DFT results

tetragonal Ge2Se8SiSn [No. 81]
functional: MACE-MPA-0 (machine-learned potential)
softest optical mode frequency at q = 0 (negative if unstable): 25.08 cm-1